- Y₃Ag(031) surface (Pnma): r2SCAN surface formation energy 1.12 J m-2
- silver metatitanate (C2/c): r2SCAN+rVV10 calculated Eg^dir 1.54 eV
- Cs₂CuTaSe₄ (Fddd): r2SCAN+rVV10 crystallographic density Dx 5.19 g/cm^3, energy relative to the most stable decomposition products -15 meV atom⁻¹, cohesive energy 4.25 eV atom⁻¹
- SrHI (P4/nmm): diffusion Monte Carlo on cohesion (with LDA's fixed nodes, against r2SCAN+rVV10) DMC correction to E_coh -0.12 eV atom⁻¹
- NaAcS2 (R-3m): r2SCAN+rVV10 crystallographic density Dx 4.84 g/cm^3, energy relative to the most stable decomposition products 6 meV atom⁻¹, cohesive energy 4.89 eV atom⁻¹
- nickel(110) surface: r2SCAN surface formation energy 2.54 J m-2 [expt.: Ni (Fm-3m): mean surface energy = 1.9 J/m² (solid-vapour, near melting point)]
- CoInGe(201) surface (Pnma): r2SCAN surface formation energy 0.87 J m-2
- Ba₄OF₆ (P6₃mc): HSE06 modulus of elasticity (HSE06) 28 GPa, shear modulus (HSE06) 10 GPa, K_HSE06 44 GPa, specific modulus 5.52 GPa cm³/g
- YCuPb (P6₃mc): r2SCAN crystallographic density Dx 8.89 g/cm^3, energy relative to the most stable decomposition products 21 meV atom⁻¹, cohesive energy 4.12 eV atom⁻¹, electronic DOS g(EF) 0.12 per eV per atom
- Sc₃Fe₇B₂(101̄1) surface (R3̄m): r2SCAN surface formation energy 2.28 J m-2
- Y2GaSn (P21/m): r2SCAN magnetic moment per atom 0.00 μ_B/atom
- Ti₃TaC₄ (Pm3̄m): the RPA on the bulk modulus (on r2SCAN's orbitals) B_RPA 286 GPa
- spinel CdAl2O4 (Fd-3m), (100) surface: r2SCAN surface formation energy 1.45 J m-2
- Ca₄MgO₅ (C2/m): r2SCAN high-frequency dielectric constant ε∞ (r2SCAN) 3.48
- wurtz-stannite CZSiS: HSE06 calculated bandgap 2.72 eV [expt.: band gap = 3.25 eV (orthorhombic, wurtzite-derived)]
- Y₄Ni₃Pb₄ (R3): r2SCAN crystallographic density Dx 8.46 g/cm^3, energy relative to the most stable decomposition products 228 meV atom⁻¹, cohesive energy 4.10 eV atom⁻¹, electronic DOS g(EF) 0.60 per eV per atom